Simulation summary

## gaseous ClO2F, name: fluorodioxochlorine
ωB97M-V//ωB97X-D3(BJ) results
F 2p contribution to the orbital occupied by the extra electron in the strongly stretched anion: 63 %
Cl 3p contribution to the orbital occupied by the extra electron in the strongly stretched anion: 17 %
O 2p contribution to the orbital occupied by the extra electron in the strongly stretched anion: 17 %
root-mean-square radius of the extra electron's orbital in the much stretched anion: 1.6 Å